At the PBE level, KTaF6 [Cmcm] shows an E$_{form}$ of -3.27 eV atom⁻¹.